First-principles data

crystal, system, method, remark, net Bader charge on the Ga atom [e], sum of the Bader charges of the ligands [e], outward displacement of the Ga atom [Å], shortest gallium–surface bond length [Å], residual coordination number of the Ga atom to the surface
GaF3(01-12) with one added GaF3 unit, "added Ga atom (originally bonded to 6 F) carrying 2 HCOO (the surface has 2 F fewer), 2.01 nm² cell", r2SCAN+rVV10, a state may be metastable, 2.15, -1.26, 0.56, 1.93, 2